DFT results

Q: What does scalar-relativistic MP2 give for a system of two uncharged He atoms in free space (lowest electronic state found, relative to the separate atoms) (remark: the same calculation in r2SCAN missed its lab check on noble gases' repulsion below 80 eV; less sure, as one determinant describes the pair poorly)?
A: The pair interaction energy at an interatomic distance of 0.4 Å is 41.43 eV.

Task: estimate the scalar-relativistic PBE0 result for an isolated system of one neutral bromine atom and one neutral lutetium atom (lowest electronic state found, relative to the separate atoms) (remark: not checked against measurements).
Answer: pair interaction energy at an interatomic distance of 0.8 Å 508.3 eV, pair interaction energy at an interatomic distance of 0.9 Å 315.4 eV, pair interaction energy at an interatomic distance of 1 Å 200.0 eV, pair interaction energy at an interatomic distance of 1.1 Å 128.5 eV, pair interaction energy at an interatomic distance of 1.2 Å 84.53 eV and pair interaction energy at an interatomic distance of 1.3 Å 56.18 eV

Task: estimate the scalar-relativistic r2SCAN result for an isolated system of one neutral silver atom and one neutral antimony atom (lowest electronic state found, relative to the separate atoms) (remark: not checked against measurements).
Answer: pair interaction energy at an interatomic distance of 2.4 Å -1.586 eV

Q: What does scalar-relativistic MP2 give for an isolated pair of neutral V and Cs atoms (lowest electronic state found, relative to the separate atoms) (remark: not checked against measurements)?
A: The pair interaction energy at an interatomic distance of 0.9 Å is 268.7 eV, the pair interaction energy at an interatomic distance of 1 Å is 177.7 eV, the pair interaction energy at an interatomic distance of 1.1 Å is 116.5 eV, the pair interaction energy at an interatomic distance of 1.2 Å is 78.59 eV, the pair interaction energy at an interatomic distance of 1.3 Å is 52.87 eV and the pair interaction energy at an interatomic distance of 1.4 Å is 35.19 eV.